According to r2SCAN molecular dynamics, the recoil ejection of SiCl2 from the surface of a-SiO$_{2}$ with OH (reconstructed) + 4.1 HCl nm⁻² (kick along the outward normal to the group SiCl2 as a whole, which has 2 Si-O bonds to the surface and whose Si lies 2.29 Å below the highest atom, 1.45 nm² cell at 0 K, one trajectory after a recoil of 24.4 eV, the departing fragment being the kicked atoms with any ligands that hung on them, less any that have broken away) (remark: a learned potential made the glass) has a rise of the departing fragment (at 7.84 fs) of 0.53 Å, a rise of the departing fragment (at 15.82 fs) of 1.03 Å, a rise of the departing fragment (at 25.54 fs) of 1.56 Å, a rise of the departing fragment (at 35.95 fs) of 2.04 Å, a rise of the departing fragment (at 47.95 fs) of 2.55 Å and a rise of the departing fragment (at 61.45 fs) of 3.05 Å.